Simulation summary

We ran r²SCAN+rVV10 on rhombohedral KNdS₂ (space group R3̄m) and found that its quadrupole coupling size (S) is 0.150 MHz and its highest NQR line (S) is 0.075 MHz.